Simulation summary

SnGeSi2O8 (#10); LDA; calculated widest gap near the Fermi level 2.404 eV; calculated gap between filled and empty levels 2.404 eV
ordered ZnS0.125Se0.875 (#156), neutral V(Zn) (site 3 of 8), 48-atom host supercell; PBEsol (remark: doubtful: the moment doesn't fit the electron count, so bands are partly filled on this k-mesh); calculated widest gap near the Fermi level 1.016 eV; calculated gap between filled and empty levels 0.000 eV